Calculated properties

Within DD-RSH-CAM, AlSiP (space group R3m) is found to have a calculated DD-RSH-CAM minimum direct gap minus fundamental gap of 0.81 eV. Within DD-RSH-CAM with spin-orbit coupling, CsAgHfSe2S (space group Pnma) is found to have a calculated DD-RSH-CAM minimum direct gap minus fundamental gap of 0.00 eV.